DFT results

- rock-salt zirconium monocarbide in Fm3̄m, #225: DFT-PBEsol phonon-limited resistivity at 300 K along the best direction 16.08 μΩ cm, ratio of the highest to the lowest resistivity by direction 1.00, phonon-limited resistivity at 77 K by Ziman's formula 0.79 μΩ cm, rise of the phonon-limited resistivity with temperature at 300 K 0.515 % per K, Drude lifetime of the electrons at 300 K 29.6 fs, plasma energy in PBEsol 3.21 eV
- Zr₄ScN₅ in I4/m, #87: DFT-PBEsol phonon-limited resistivity at 300 K along the best direction 10.75 μΩ cm, ratio of the highest to the lowest resistivity by direction 1.23, phonon-limited resistivity at 77 K by Ziman's formula 0.84 μΩ cm, rise of the phonon-limited resistivity with temperature at 300 K 0.456 % per K, Drude lifetime of the electrons at 300 K 7.4 fs, plasma energy in PBEsol 7.35 eV
- Sc₃LiS₄ in Cmmm, #65: DFT-r2SCAN phonon-limited resistivity at 300 K along the best direction 27.63 μΩ cm
- antiperovskite Ti3InC in Pm-3m: DFT-r2SCAN phonon-limited resistivity at 300 K along the best direction 43.34 μΩ cm
- Nb5Se2S2 in C2/m: DFT-PBEsol phonon-limited resistivity at 300 K along the best direction 53.21 μΩ cm, ratio of the highest to the lowest resistivity by direction 1.67, phonon-limited resistivity at 77 K by Ziman's formula 10.17 μΩ cm, rise of the phonon-limited resistivity with temperature at 300 K 0.371 % per K, Drude lifetime of the electrons at 300 K 7.3 fs, plasma energy in PBEsol 3.07 eV
- niobium gallium carbide MAX phase: DFT-r2SCAN phonon-limited resistivity at 300 K along the best direction 18.63 μΩ cm
- C15 Pd₂Ca in Fd3̄m, #227: DFT-PBEsol phonon-limited resistivity at 300 K along the best direction 17.84 μΩ cm, ratio of the highest to the lowest resistivity by direction 1.00, phonon-limited resistivity at 77 K by Ziman's formula 3.49 μΩ cm, rise of the phonon-limited resistivity with temperature at 300 K 0.348 % per K, Drude lifetime of the electrons at 300 K 16.6 fs, plasma energy in PBEsol 4.07 eV
- Pb₂Mg₂Ba in P4/nmm, #129: DFT-r2SCAN phonon-limited resistivity at 300 K along the best direction 15.72 μΩ cm
- Ni₇Li₃P₄ in C2/m, #12: DFT-r2SCAN phonon-limited resistivity at 300 K along the best direction 30.60 μΩ cm
- bcc Fe in Im-3m: DFT-PBEsol phonon-limited resistivity at 300 K along the best direction 5.92 μΩ cm, mean spin polarisation of a current that phonons alone scatter 21 %, size of the mean spin polarisation of a current that phonons alone scatter 21 %, largest spin polarisation along any direction of a current that phonons alone scatter 21 %
- ZrThSb in I4/mmm, #139: DFT-r2SCAN phonon-limited resistivity at 300 K along the best direction 36.77 μΩ cm
- Zn₄CaLi₈ in I4/mmm, #139: DFT-PBEsol phonon-limited resistivity at 300 K along the best direction 8.19 μΩ cm, ratio of the highest to the lowest resistivity by direction 2.80, phonon-limited resistivity at 77 K by Ziman's formula 2.29 μΩ cm, rise of the phonon-limited resistivity with temperature at 300 K 0.370 % per K, Drude lifetime of the electrons at 300 K 9.8 fs, plasma energy in PBEsol 5.91 eV
- TaZrSi in Pnma, #62: DFT-r2SCAN phonon-limited resistivity at 300 K along the best direction 20.98 μΩ cm
- Nb2SiC in P63/mmc, spin-orbit: if heavy: DFT-r2SCAN phonon-limited resistivity at 300 K along the best direction 12.54 μΩ cm, ratio of the highest to the lowest resistivity by direction 1.97, phonon-limited resistivity at 77 K by Ziman's formula in r2SCAN, with any correction for spin-orbit coupling 1.63 μΩ cm, rise of the phonon-limited resistivity with temperature at 300 K in r2SCAN, with any correction for spin-orbit coupling 0.441 % per K, Drude lifetime of the electrons at 300 K in r2SCAN, with any correction for spin-orbit coupling 13.8 fs, plasma energy in r2SCAN, with any correction for spin-orbit coupling 4.36 eV
- PtLa in Cmcm, #63: DFT-r2SCAN phonon-limited resistivity at 300 K along the best direction 13.75 μΩ cm
- 1T-zirconium ditelluride in P3̄m1, #164: DFT-PBEsol phonon-limited resistivity at 300 K along the best direction 43.51 μΩ cm, ratio of the highest to the lowest resistivity by direction 1.85, phonon-limited resistivity at 77 K by Ziman's formula 9.56 μΩ cm, rise of the phonon-limited resistivity with temperature at 300 K 0.350 % per K, Drude lifetime of the electrons at 300 K 9.4 fs, plasma energy in PBEsol 3.19 eV
- ordered Zr₀.₅Ti₀.₅Te₂ in P2/m, #10: DFT-r2SCAN phonon-limited resistivity at 300 K along the best direction 106.73 μΩ cm
- Tc2Fe3Al3 in Immm: DFT-PBEsol phonon-limited resistivity at 300 K along the best direction 52.01 μΩ cm
- CuPdSr in Pnma, #62, spin-orbit: if heavy: DFT-r2SCAN phonon-limited resistivity at 300 K along the best direction 10.78 μΩ cm, ratio of the highest to the lowest resistivity by direction 1.82, phonon-limited resistivity at 77 K by Ziman's formula in r2SCAN, with any correction for spin-orbit coupling 2.50 μΩ cm, rise of the phonon-limited resistivity with temperature at 300 K in r2SCAN, with any correction for spin-orbit coupling 0.348 % per K, Drude lifetime of the electrons at 300 K in r2SCAN, with any correction for spin-orbit coupling 22.2 fs, plasma energy in r2SCAN, with any correction for spin-orbit coupling 4.15 eV
- Pd₂Th₅ in C2/c, #15: DFT-r2SCAN phonon-limited resistivity at 300 K along the best direction 138.78 μΩ cm
- Mo₃B₄ in Immm, #71: DFT-r2SCAN phonon-limited resistivity at 300 K along the best direction 20.37 μΩ cm
- CuIrHf in Cmcm, #63: DFT-r2SCAN phonon-limited resistivity at 300 K along the best direction 20.11 μΩ cm
- GaNb₈C₄ in C2/m, #12: DFT-r2SCAN phonon-limited resistivity at 300 K along the best direction 52.85 μΩ cm
- In₃PdSr₂ in Cm, #8: DFT-r2SCAN phonon-limited resistivity at 300 K along the best direction 22.59 μΩ cm